First-principles data

a-InGaZnO4 at a low density of 5.53 g/cm³, O atom (bonded to 1 Ga and 2 Zn; 3.05 Å from the defect) at interstitial H (charge +1; as a hydroxyl; nearest metals Ga at 2.4 Å, In at 2.7 Å, Ga at 2.8 Å, Zn at 2.9 Å and In at 3.5 Å); LAK on r2SCAN geometries (remark: such values missed their lab check; a learned potential made the glass); ¹⁷O quadrupolar coupling constant C_Q 5.32 MHz